Simulation summary

Q: What does transition-state theory on optB88-vdW//r2SCAN+rVV10 give for the reaction O-H* + MoCl5 → O-MoCl4* + HCl at a full inhibitor layer of bis(dimethylamino)dimethylsilane (bound by SiMe2(NMe2)2 + H* → SiC4H12N* + C2H7N; 2.1 per nm²) on amorphous SiO2 surface with an OH density of 4.1 nm⁻² (lateral cell area 1.45 nm², under 10 Pa of gas) (remark: not checked against measurements; one patch of a glass that a learned potential made; the slab has a lower form; with estimated vibrations)?
A: The common logarithm of the net per-site reaction rate in s⁻¹ at 250 °C, competition from other reactions ignored is -2.4, the common logarithm of the net per-site reaction rate in s⁻¹ at 400 °C, competition from other reactions ignored is -2.2 and the common logarithm of the net per-site reaction rate in s⁻¹ at 550 °C, competition from other reactions ignored is -2.0.